Y$_2$Sb (space group P4/nmm), (101) slab, d$_{slab}$ = 11.7 Å / r²SCAN+SOC (remark: doubtful: it includes the strain energy of another functional's geometry) / specific surface energy 1.33 J/m^2
Mn$_3$Fe (space group P6$_3$/mmc), (0001) slab, d$_{slab}$ = 11.7 Å / LDA (remark: doubtful: it includes the strain energy of another functional's geometry) / specific surface energy 3.52 J/m^2
Cu2CdSiS2Se2 (space group Fmm2), (110) surface, 11.1 Å film / r²SCAN+SOC (remark: doubtful: it includes the strain energy of another functional's geometry) / specific surface energy 0.64 J/m^2
Bi$_2$Se$_2$Te (space group Immm), (010) slab, d$_{slab}$ = 8.7 Å / PBEsol / specific surface energy 0.25 J/m^2
Ca2VO4 (space group Pbam), (010) surface, 9.2 Å film / LDA+U (remark: doubtful: it includes the strain energy of another functional's geometry) / specific surface energy 1.60 J/m^2
FeIr$_2$ (space group C2/m), (100) slab, d$_{slab}$ = 9.3 Å / HSE06 (remark: not the ground state; doubtful: it includes the strain energy of another functional's geometry) / specific surface energy 2.83 J/m^2
AuCuF$_6$ (space group P2$_1$/c), (010) slab, d$_{slab}$ = 13.8 Å / r2SCAN / specific surface energy 0.52 J/m^2
CsCl-type RhZn, (110) slab, d$_{slab}$ = 6.3 Å / r2SCAN / specific surface energy 1.92 J/m^2